DFT results

formula & space group & case & theory & remark & result \\
\hline
Sc$_2$NO & No. 166 & - & SevenNet-l3i5 (machine-learned potential) & without LO-TO splitting & highest zone-center phonon frequency 476 cm-1 \\
TaPd$_6$Zn intermetallic & No. 123 & - & PBEsol & - & volume 15 Å³/atom \\
Sr$_4$PBiS & No. 107 & at 1 GPa & PET-OMAD-S+D3(BJ) (machine-learned potential) & - & volume 32 Å³/atom \\
Ba$_2$HgSbBi & No. 36 & biaxially strained by +1.5% in the (001) plane & PBEsol & - & volume 38 Å³/atom \\
Al$_7$PSb$_6$ & No. 119 & +1% [100] uniaxial strain & r2SCANh & - & theoretical smallest direct gap 1.561 eV \\
MnFeNi$_4$Ga$_2$ intermetallic & No. 123 & +1% [001] uniaxial strain & PBEsol & - & volume 11 Å³/atom \\
Mn$_5$In intermetallic & No. 65 & - & PBEsol+DMFT & - & largest lasting moment of a d shell in the paramagnet 3.194 μB; largest instantaneous moment of a d shell 3.420 μB \\
ordered Si$_{0.375}$Ge$_{0.625}$ & No. 215 & - & PET-OMat-S (machine-learned potential) & without LO-TO splitting & highest zone-center phonon frequency 391 cm-1 \\
sodium lanthanum thallium iodide (NaLaTl$_2$I$_6$) & No. 146 & - & vdW-DF-C09 & doubtful: it relaxed to a cell whose proportions differ from the given one's by over 8% & mean electron effective mass 2.05 m_e \\
BaGeBr6 & Fm-3m & - & PBEsol & - & Poisson's ratio (Hill average) 0.381 \\
tin telluride (Sn$_2$Te$_5$) & No. 12 & - & PET-MAD-S 1.6 (machine-learned potential) & - & shear modulus (Hill average) 10.40 GPa; Young's modulus (Hill average) 25.24 GPa; Poisson's ratio (Hill average) 0.214; longitudinal speed of sound in a polycrystal 2.241 km/s; transverse speed of sound in a polycrystal 1.352 km/s; elastic Debye temperature 134.2 K \\
lutetium scandium germanide (Lu$_3$ScGe$_4$) & No. 8 & biaxially strained by -1% in the (010) plane & MACE-MPA-0 (machine-learned potential) & - & volume 21 Å³/atom \\